Calculated properties

Compound; Case; Theory; Remark; Frequency prefactor evaluated at 300 °C [s⁻¹]
inward Cl diffusion step at the CoAl(110) surface terminated by Al and Co; 1.5 chlorine atoms per square nanometre, from its most stable site on the surface to its most stable site 2.15 to 4.3 Å down; rev-vdW-DF2; "not checked against measurements; magnetic, but relaxed without spin; the highest saddle was missed, so the barrier is only a lower bound; rough, as the saddle is mainly a motion of other atoms; the saddle leads to a state with a displaced host atom"; 2.1e+12
out-diffusion of phosphorus at the (100) face of palladium; θ_P = 1.6 nm⁻², IS: lowest subsurface minimum at depth ≤ 2.15 Å, FS: lowest on-surface minimum; rev-vdW-DF2; "not checked against measurements; a host atom moved far off its site; metastable, as a structure with a displaced host atom lies lower; the highest saddle was missed, so the barrier is only a lower bound; a lower minimum on the inner side makes the barrier from there higher; the saddle leads to a state with a displaced host atom"; 6.4e+12